| Crystal | Symmetry | Case | Method | Remark | Result |
|---|---|---|---|---|---|
| clean W(110) surface | - | reaction MoOF4 → MoF4* + O* at a full inhibitor layer of bis(dimethylamino)dimethylsilane (bound by SiMe2(NMe2)2 → SiC4H12N* + C2H6N*; 1.3 per nm²), less one molecule per cell,, lateral cell area: 1.48 nm² | r2SCAN+rVV10 | - | Bader charge of the reacting W atom at the transition state 0.36 e; Bader charge of the reacting Mo atom at the transition state 1.59 e; Bader charge of the reacting O atom at the transition state -1.12 e |
| gaseous Ru(OH)2F4 | - | - | PW6B95-D3(BJ)//ωB97X-D3(BJ) | the singlet is spin-contaminated, so the true gap may be twice this; spin-contaminated | singlet energy relative to the triplet 10.8 kJ/mol |
| the gas-phase dissociative ionization e⁻ + AlMe(vinyl) → AlMe⁺ + C2H3 + 2 e⁻ | - | - | B2GP-PLYP-D3(BJ)//ωB97X-D3(BJ) | not checked against measurements | thermochemical reaction threshold ΔE(0 K) 9.96 eV |
| intermediate in the aqueous cleavage of the Si-N bond of Si(NHSiH3)2(OH)-NHSiH3 (a cluster model of silicon nitride) by HF2⁻ with NH4⁺ | - | 3 further explicit waters, etchant at 1 mol/L, its parts already together, associative path; at this point: adduct | B3LYP-D4/C-PCM | - | interatomic distance r(Si-N) for the bond to the departing group 1.982 Å; silicon–fluorine distance in the new bond 1.739 Å; new bond–leaving group bond angle 177 degrees |
| hexagonal InN | - | sulfur replacing nitrogen | r2SCAN with HSE06 band edges | a further charge may be stable; this method missed its lab check | maximum stable charge state, q_max 1 e; lowest value of q among the stable charge states 0.00 e |
| Pt2Al3 | P-3m1 | platinum vacancy | r2SCAN + defect scattering theory | not checked against measurements; spin-orbit coupling would change it | Δρ_0,avg/c in the dilute limit 14.5 μΩ cm per at.%; residual resistivity increase per at.% of defects along [100], dilute limit 10.6 μΩ cm per at.%; c-axis residual resistivity per atomic percent in the dilute limit 22.4 μΩ cm per at.% |
| Si(111) whose top-layer Si atoms each carry one H | - | etch step (*Si)GeBr3 → *SiBr + GeBr2(g) (GeBr2 leaving), lateral cell area of 1.15 nm² | transition-state theory on HSE06-D3(BJ)//r2SCAN+rVV10 | r2SCAN+rVV10 missed its lab check on barriers | log10 of the barrier-crossing rate constant in s⁻¹ at 25 °C -6.6; log10 of the barrier-crossing rate constant in s⁻¹ at 250 °C 1.7; log10 of the barrier-crossing rate constant in s⁻¹ at 600 °C 6.2 |
| S solute atom in the Σ9 (114)/[1-10] symmetric tilt GB of face-centred cubic Rh | - | one segregated atom for every 1.23 nm² of boundary | r2SCAN | this method missed its lab check | segregation energy at the most stable site, relative to a substitutional site in bulk Rh (negative = favorable segregation) -1.01 eV |
| the reaction SiH2Cl2* → SiH2Cl* + Cl* on Mo(110) | - | - | r2SCAN+rVV10//rev-vdW-DF2 | not checked against measurements | ΔE_r (each adsorbed species calculated separately) -1.01 eV |
| wurtzite ZnO | P63mc | zinc vacancy neighboring magnesium replacing zinc, charge +1, spin 3/2, about Cs symmetry, nucleus: Mg with 4 O at 1.92 to 1.98 Å, part of the defect, 4.74 Å from the atom with the most spin | DD-PBE0 on HSE06 geometries | - | ²⁵Mg quadrupolar coupling constant C_Q -4.37 MHz; atomic spin population (Voronoi partitioning) -0.002 electrons |
| van der Waals stack of two oppositely oriented SnS2 monolayers in the AbC AcB arrangement | - | strain: -4% biaxial, stacking order: bottom → top, anions: uppercase | r2SCAN+rVV10 | not checked against measurements | interlayer separation measured between the facing planes of atoms 3.134 Å; ΔV (top vacuum − bottom vacuum) -2.2 mV; rigid-layer shear mode frequency 16.9 cm⁻¹; rigid-layer breathing mode frequency 31.6 cm⁻¹; mean on-site electrostatic potential of the top layer with respect to that of the bottom layer -1.1 mV; net electron gain of the top layer from the bottom layer 0.06 ×10¹² cm⁻² |
| Al0.75Sc0.25N with 16.7% cation-site Y doping in the layered-hexagonal (h-BN-type) phase, layers held planar | - | 0 GPa, Al28Sc12Y8N48 quasirandom supercell, single configuration | r2SCAN+rVV10 | - | effective CN of Al 4.2; average first-shell bond length of Al 1.983 Å; effective CN of Y 4.8; average first-shell bond length of Y 2.240 Å; effective CN of Sc 4.8; average first-shell bond length of Sc 2.127 Å |
| wurtzite GaN | P63mc | aluminum replacing gallium | r2SCAN | - | Q_Bader(Al), q = 0 2.50 e |
| O-deficient Si-doped monoclinic ZrO2 (P21/c), 3.12% of cations replaced by Si and 3.12% of O sites vacant without charge compensation | - | 0 GPa, Zr31SiO62 quasirandom supercell, single configuration | r2SCAN | not checked against measurements | direction-averaged clamped-strain static permittivity 20.5; orientationally averaged ε_∞ 5.25; lowest principal low-frequency permittivity at constant strain, electronic plus ionic 17.4; intermediate principal static dielectric constant at constant strain 20.5; highest principal static k value at fixed strain 23.7 |
| an O vacancy in amorphous Ga-Zn oxide (Ga:Zn = 5:1) | - | mean over 17 sites with 3 Ga around the O site | HSE06 | a learned potential made the glass; probably too shallow; leaves out levels buried in the valence band | E_d − E_C (filled KS defect level), q = 0 -2.39 eV |
| gas-phase protolysis RhCp(CO)2 + N2H4 → Rh(NH2NH)(CO)2 + CpH | - | - | PBE0-D3(BJ)//ωB97X-D3(BJ) | the same calculation in ωB97M-V missed its lab check on activation energies | activation enthalpy ΔH‡ at 298 K for the singlet pathway from isolated reactants 113.8 kJ/mol |
| amorphous SiO2 with 4.1 OH per nm² | - | full inhibitor layer of FC6H4NH2 (bound by FC6H4NH2 + OH* → C6H5NF* + H2O), 1.45 nm² cell, 3.4 molecules per nm² | ωB97M-V//r2SCAN+rVV10 | r2SCAN+rVV10 missed its lab check on layers' densities and losses; one patch of a glass that a learned potential made; the full layer is unfavourable at 200 °C and 100 Pa; the slab has a lower form; this layer may not form | average reaction energy per molecule 0.07 eV; adsorption reaction energy of the weakest-bound molecule in the layer (negative = exothermic) 0.19 eV |
| gaseous HfCp2H⁺ | - | singlet, cation of: bis(cyclopentadienyl)hydridohafnium | ωB97X-D3(BJ) | - | Hf partial atomic charge (Hirshfeld) 0.71 e; Hirshfeld charge per Cp ligand 0.22 e; Hirshfeld charge on the terminal H atom bonded to the central Hf -0.15 e |
| H_fcc/Ru(0001) at θ_H = 1 | - | surface Ru atom (bonded to 2 H and 9 Ru, and to N of the adsorbate; level with the adsorbate-free surface's top heavy atom; one of 3 alike) beside intact adsorbed NH, adsorbed at a surface density of 0.99 × 10¹⁴ per cm² | PBEsol ΔSCF on r2SCAN+rVV10 geometries | at best metastable, as a reacted form is lower; a bond of the surface opens | Ru 3d5/2 BE (vs. E_F, one-point calibration to experiment) 279.99 eV; ΔBE(Ru 3d5/2) vs. the substrate peak -0.01 eV |
| gaseous TaF5(OMe2) | - | name: (dimethyl ether)pentafluorotantalum | ωB97X-D3(BJ) | - | θ_max(F–Ta–O) 179 degrees |
| perovskite SrTiO3 with 4 Ba for Sr in 8 formula units | - | one quasi-random cell, (001) film clamped to the lattice of LaNiO3, space group P42mc | r2SCAN+rVV10 | not checked against measurements; functionals give different forms of the perovskite cell; for one orientation of the dopants | effective coordination number (ECN) of barium 11.6; greatest distance of any Ba atom from its ideal site 0.19 Å; average bond length d_av of Ti 1.896 Å; length of the shortest bond to any titanium atom 1.810 Å; effective coordination number (ECN) of titanium 5; greatest distance of any Ti atom from its ideal site 0.28 Å |
| low-density a-InGaZnO4 model with ρ = 4.75 g·cm⁻³ | - | In atom (bonded to 5 O; 3.41 Å from the defect) at an O vacancy holding one H (charge +1; as H on metal; the missing O was bonded to 2 Ga and 1 Zn; nearest metals Zn at 2.0 Å, Ga at 2.5 Å, Ga at 3.3 Å, In at 3.6 Å and In at 3.7 Å) | HSE06 on r2SCAN geometries | such values missed their lab check, which had only other elements; a learned potential made the glass; includes a lasting rearrangement of the glass | quadrupole coupling constant C_Q of ¹¹⁵In 268 MHz |
| otherwise H-passivated 4H-SiC(0001) surface with bilayer-high steps | - | reaction B(CH3)3(g) → B(CH3)2* + CH3* (dissociative adsorption) at two neighbouring atoms of a step's edge (bare C and bare C), 2.62 nm² slab cell | r2SCAN+rVV10 | - | ZPE correction to the adsorption energy of the unreacted adsorbed state 0.00 eV; zero-point vibrational contribution to the energy of reaction, with the separated reactants as the zero of energy and the product as the final state 0.08 eV |
| Si2N2O | Cmc21 | diffusion of interstitial magnesium, path: the lowest for long-range travel along one line, charge +2 | HSE06 | not checked against measurements | migration energy ΔE_m 0.56 eV; migration volume ΔV_m = ∂E_m/∂P 9.7 Å^3; biaxial strain sensitivity of the activation energy for migration, (001) plane, tension positive -121 meV/%; strain sensitivity of the diffusion (migration) barrier, ∂E_m/∂ε, uniaxial stress along [100], tension positive 36 meV/% |